First-principles data

## Ti3P (P42/n), partner: sapphire(0001), face: (1 0 0)
a learned potential, on a structure that it relaxed and DFT didn't results
work of adhesion Wad with α-Al₂O₃(0001) from a machine-learning potential (structure relaxed with that potential, not DFT): 1.63 J m⁻²
MLIP wetting ratio on sapphire(0001) (MLIP-relaxed structure, no DFT relaxation): 0.33
interface energy with α-Al₂O₃(0001) from a machine-learned potential, on a structure relaxed with that potential rather than DFT: 2.77 J m⁻²

## Zn0.5Hg0.5Se–Al0.5625In0.4375P heterointerface on In0.25Ga0.75As(110)
HSE06+SOC results
valence-band edge of Zn0.5Hg0.5Se above that of Al0.5625In0.4375P: 0.237 eV
calculated Eg(Hg0.5Zn0.5Se): 0.827 eV
calculated Eg(In0.4375Al0.5625P): 2.10 eV

## P3221 SiO2(10-10) on Pnma NdGaO3(110)
r2SCAN+rVV10 with HSE06 band edges results
remark: 4f levels left out
valence-band edge of SiO2 above that of NdGaO3: -1.15 eV
conduction-band edge of SiO2 above that of NdGaO3: 1.04 eV

## Pt(100) on a LaOBr(001) substrate
r2SCAN+rVV10 with HSE06 band edges results
remark: this method failed a lab check: a barrier's change between two metals on one substrate
Schottky barrier height for electrons: 2.01 eV
Schottky barrier height for holes: 3.01 eV